crystal & space group & case & method & remark & result \\
\hline
alpha-Al2O3 & R-3c & Cd on Al's site, charge +1, spin 1, about C3 symmetry, nucleus: O with 3 Al at 1.88 to 2.01 Å and 1 Cd at 2.15 Å, with the most spin, mean of 3 alike & PBEsol on HSE06 geometries & - & isotropic ¹⁷O hyperfine coupling a -10.2 MHz; axial ¹⁷O hyperfine coupling b (A∥ = a + 2b) -19.1 MHz; quadrupole coupling eQVzz/h of ¹⁷O -3.54 MHz; net spin on the atom (in its Voronoi cell) 0.234 electrons \\
the reaction SiI3N(C(CH3)(NCH(CH3)2))(CH(CH3)2)* → iPr-amd* + SiI3* on Co/Si-terminated CoSi2(110) & - & iPr-amd: N,N'-diisopropylacetamidinate & r2SCAN+rVV10//rev-vdW-DF2 & the same calculation in rev-vdW-DF2 missed its lab check & energy of the transition state relative to the gas-phase reactant 0.34 eV \\
Ga_As centre near the interface of Al2O3-capped In0.5Ga0.5As(110) & - & depth 5.1 Å into In0.5Ga0.5As from interface 1 (top In0.5Ga0.5As(110)/Al2O3 interface), bonded to 2 Ga and 2 In & TASK & one site in one model; one charge is only metastable; the same calculation in HSE06 missed its lab check & transition level above valence band of In0.5Ga0.5As (+2/+1) -0.51 eV; transition level above valence band of In0.5Ga0.5As (+1/0) -0.24 eV \\
bond scission in adsorbed SiCl3F yielding SiCl2F* + Cl* on the Si/Ti-terminated (131) plane of the C54 polymorph of TiSi2 (Miller indices for a < b < c) & - & - & rev-vdW-DF2 & not checked against measurements & reaction energy (each species adsorbed separately) -2.46 eV \\
(0001) surface of β-Si3N4 with NH2 and NH coverages of 6.0 and 6.0 nm⁻² & - & Cr atom (in C5CrO5; bonded to 5 C, and to N of the surface) of the adsorbed product of the step Cr(CO)6 → Cr(CO)5* + CO, surface coverage 0.67 nm⁻² & PBEsol ΔSCF on r2SCAN+rVV10 geometries & not checked against measurements; the product may have lower forms; less sure for a transition metal in a compound & core-level Cr 2p3/2 binding-energy shift (relative to Cr bonded to 6 C in gaseous Cr(CO)6) -2.69 eV \\
niobium nitride Nb4N3 & I4/mmm & Ge in solid solution, chemical-potential range limited by precipitation of the pure elements or by vacancies forming spontaneously, without other compounds as competing phases & r²SCAN & this method missed its lab check & equilibrium activation energy of diffusion by Nb vacancies, from its most stable site (Nb-rich) 4.83 eV; equilibrium activation energy of diffusion by Nb vacancies, from its most stable site (N-rich) 3.20 eV \\
shorted capacitor of polar (Pca21) ZrO2 (001) on Ti-ended TiN(111) and under Mo(110) & - & 8 cation planes thick, rock-salt TiN and bcc Mo strained to fit the film, abrupt single-domain model, polarization counted from cubic fluorite, at the bottom electrode & r2SCAN+rVV10 & this method missed its lab check; a band edge is near the Fermi level in r2SCAN+rVV10, so carriers may spill into the film; includes any change in the interface's bonding & effective screening length 0.059 Å \\
ordered Ga0.25Al0.75P & P-43m & Y substituting for Al, alloy with an ordered atomic arrangement & r2SCAN with HSE06 band edges & - & only stable charge 0.00 e \\
InF3 (01-12) surface & - & reaction In(CF3COO)* + 2 F* → In vacancy + InF2(CF3COO)(g) at a top In atom (originally bonded to 6 F), 1.17 nm² slab cell & rev-vdW-DF2//r2SCAN+rVV10 & not checked against measurements & desorption energy of the etch product 4.44 eV \\
dissociation of adsorbed CH3CH2OH into adsorbed CH2CH2OH and H on C2H5-precovered Ru(0001) (4.9 C2H5 per nm²) & - & slab cell with a surface area of 1.02 nm² & r2SCAN+rVV10//rev-vdW-DF2 & not checked against measurements; the layer has a lower arrangement that the search missed; the search may have missed a lower arrangement of the layer & reaction energy (each species adsorbed separately) 0.08 eV \\
Si-Ge bond oxidation by H2O2 + HF in water (SiGe, cluster model Si(GeH3)2(OH)-GeH3) & - & extra explicit H2O: 3, etchant: 1 M and preassociated, oxidation: multistep & PBE0-D3(BJ)/SMD//B3LYP-D4 & this method missed its lab check; a structure keeps a stray imaginary mode & Gibbs energy of the second transition state relative to the separated reactants (Ge-O forms, Si-Ge breaks, O-O breaks and 4 H transfers, 25 °C) 80.0 kJ/mol \\
an extra Re atom in amorphous Ta50N32O18 & - & relaxed from the largest voids, mean over sites & RPBE on r2SCAN geometries & not checked against measurements; a learned potential made the glass; the glass settled further at some sites & solution energy (against bulk Re) 1.88 eV \\
gallium zinc oxide (amorphous, 1 Ga per 2 Zn) & - & Ga atom (neighbours O at 1.84, 1.86 and 1.89 Å; H at 1.56 Å; nearest metal Zn at 2.77 Å; 1.56 Å from the defect) at an O vacancy with one H 3.8 Å away (charge -1; as H on metal; the missing O was bonded to 2 Ga and 1 Zn; the metals nearest to the vacant site are Zn at 1.7 Å, Ga at 1.8 Å, Zn at 2.1 Å, Zn at 2.4 Å and Zn at 2.8 Å) & LAK on r2SCAN geometries & such values missed their lab check; a learned potential made the glass; metals trap two of the electrons, and in HSE06 such forms are almost never as stable as charge +1; the sign means little, as η is near 1 & quadrupole coupling C_Q of ⁷¹Ga 25.0 MHz; field-gradient asymmetry η 0.89 \\
clean Mo(211) surface after uptake of 12.4 S atoms/nm² & - & removal of one surface atom as Mo(g), 0.97 nm² slab cell & r2SCAN+rVV10 & not checked against measurements; a rebuilt layer, which a real surface needn't reach; an upper bound; r2SCAN+rVV10's magnetism here may be an artefact & removal energy (at the easiest site found, with any ligands taken from the surface) 6.25 eV \\
ordered Hf0.5Zr0.5O2 & Pc & Mg-W pair (Mg_Hf–W_Hf), polar orthorhombic phase, Hf and Zr in alternate (001) planes, charge +1, spin 1/2, about C1 symmetry, nucleus: O with 2 Hf at 2.02 to 2.20 Å and 1 Zr at 2.16 Å, 2.64 Å from the atom with the most spin & r2SCAN on HSE06 geometries & - & quadrupole coupling eQVzz/h of ¹⁷O 1.66 MHz; net spin on the atom (in its Voronoi cell) 0.071 electrons \\
Si(111) with a full monolayer of CH3 in on-top sites & - & N atom (in N2O; bonded to N, and to C of the surface) of reacted N2O (turned into CH3N2O (with CH3 from the slab, on Si)), surface coverage 0.87 nm⁻² & r2SCAN ΔSCF on r2SCAN+rVV10 geometries & other products may be lower; less sure, as electrons probably drifted into a level that the hole pulls down & core-level N 1s binding energy (from the vacuum level of the adsorbate-free surface, calibrated to one measured line) 403.39 eV \\
post-reaction complex of the gas-phase protolysis NiCl2 + HBr → NiBrCl + HCl & - & S = 1 & r2SCAN-D4//ωB97X-D3(BJ) & not checked against measurements & enthalpy at 298 K relative to the separated reactants -48.2 kJ/mol \\
gas-phase conversion of SnHCl3 to SnH2Cl2 via protonolysis by H2 with release of HCl & - & - & ωB97M-V//ωB97X-D3(BJ) & this method missed its lab check on activation energies & activation enthalpy at 298 K (from separated reactants, singlet path) 187.8 kJ/mol \\
α-cristobalite SiO2(101) with 4.9 single silanols per nm² & - & band of the Si-O stretch of OH bonded to Hf and Si (one mode per cell) at the reacting site before the step O-HfCl3* + MeNH2 → O-HfCl2(NHMe)* + HCl (earlier: HfCl4 binds at O-H and loses Cl as HCl), 1.6 nm² cell & rev-vdW-DF2 & not checked against measurements; less sure, as it couples to atoms that were held & infrared intensity (per cell, field normal to the surface) 31 km/mol \\
the reaction SiH4* → SiH3* + H* on Ni/Si-terminated NiSi(111) precovered with 6.9 Cl per nm² & - & 1.16 nm² cell & optB88-vdW//rev-vdW-DF2 & the same calculation in rev-vdW-DF2 missed its lab check on clean surfaces' barriers; it binds differently on the clean surface; the clean surface's value is doubtful & energy of the transition state less that on the clean surface, both relative to the gas 0.25 eV \\
(111) face of bare gold & - & ordered monolayer of the phosphonic acid C6H2F5O3P (R-PO(OH)2 → RPO3H* + ½ H2, R = pentafluorophenyl), molecular coverage 3.43 nm⁻², 2 per periodic cell & optB88-vdW on rev-vdW-DF2 geometries & not checked against measurements; without the herringbone reconstruction & reaction energy per molecule (from the uncoated surface and the gas, negative if favourable) -1.02 eV \\
clean In0.5Ga0.5As(110) surface & - & surface In atom (bonded to 3 As, and to Br of the adsorbate; 0.3 Å below the adsorbate-free surface's top heavy atom) beside reacted HBr (split into Br (on In) and H (on As)), surface coverage 0.69 nm⁻² & HSE06 ΔSCF on r2SCAN+rVV10 geometries & its lab check passed, but had no case like this; the alloy is an ordered stand-in; its calibration, in a metal, may not carry over; other products may be lower & core-level In 3d5/2 binding energy (from the vacuum level of the adsorbate-free surface, calibrated to one measured line) 448.81 eV \\
rutile TiO2 & P42/mnm & Os on Ti's site, charge +1, spin 3/2, about D2h symmetry, nucleus: Os with 6 O at 1.94 to 1.96 Å, part of the defect and with the most spin & DD-PBE0 on HSE06 geometries & transition-metal guests' couplings missed their lab check; much of the isotropic part may be the PAW potential's error; the PAW potential made test molecules' isotropic parts too large; the orbital term is left out, and may be large; the isotropic part lacks core polarization & isotropic ¹⁸⁹Os hyperfine coupling a -291 MHz \\
parallel bilayer of CdI2-type ZnBr2 on ZrS2, strained to a common lattice, AbC BcA stacked & - & atomic planes listed from the bottom, A/B/C for anions, layers strained to share one in-plane unit cell & HSE06 on r2SCAN+rVV10 geometries & not checked against measurements & valence band maximum relative to the vacuum above (at Γ) -7.106 eV; share of the valence band maximum on layer 1 from the bottom 100 %; share of the valence band maximum on layer 2 from the bottom 0.00 %; conduction band minimum relative to the vacuum above (at M) -5.030 eV; share of the conduction band minimum on layer 1 from the bottom 100 %; share of the conduction band minimum on layer 2 from the bottom 0.00 % \\